DFT results

β-Si3N4(0001) with 6.0 NH2 and 6.0 NH per nm², surface N atom (bonded to 2 H and Si, and to Al of the adsorbate; donating an H bond to N; level with the adsorbate-free surface's top heavy atom; one of 2 alike) beside the adsorbed product of the step N-H* + AlMe3 → N-AlMe2* + CH4, coverage 0.67 per nm²
functional: PBEsol ΔSCF on r2SCAN+rVV10 geometries
remark: its lab check passed, but had no case like this; the product may have lower forms
N 1s BE (vs. E_vac of the adsorbate-free surface, one-point calibration to experiment): 402.56 eV
ΔBE(N 1s) vs. the substrate peak: 2.01 eV

surface of dried amorphous SiO2, with exposed Si atoms under strain and 1.4 free OH per square nanometre, N atom (bonded to 2 C and Hf, and to Si of the surface) of intact adsorbed Hf(NEtMe)4, coverage 0.69 × 10¹⁴ cm⁻²
functional: PBEsol ΔSCF on r2SCAN+rVV10 geometries
remark: its lab check passed, but had no case like this; one small patch, and a learned potential made the glass; the surface is metastable, as it has a lower form; at best metastable, as a reacted form is lower
N 1s BE (vs. E_vac of the adsorbate-free surface, one-point calibration to experiment): 404.91 eV

O-precovered Ru(0001) (0.25 ML, hcp sites, 2×2), N atom (bonded to H, C and N; donating an H bond to O) of intact adsorbed 1,2,4-triazole, coverage 0.99 × 10¹⁴ cm⁻²
functional: PBEsol ΔSCF on r2SCAN+rVV10 geometries
remark: its lab check passed, but had no case like this
binding energy of the N 1s photoemission line (zero at the Fermi level, calibrated using one measured line): 400.81 eV

(-111)-oriented monoclinic HfO2 after surface hydroxylation (2.3 × 10¹⁴ terminal and 2.3 × 10¹⁴ bridging OH groups/cm²), N atom (in C9H24HfN3; bonded to 2 C and Hf) of the adsorbed product of the step O-H* + Hf(NEtMe)4 → O-Hf(NEtMe)3* + HNEtMe, coverage 0.76 × 10¹⁴ cm⁻²
functional: HSE06 ΔSCF on r2SCAN+rVV10 geometries
remark: its lab check passed, but had no case like this; the product may have lower forms
N 1s BE (vs. E_vac of the adsorbate-free surface, one-point calibration to experiment): 402.61 eV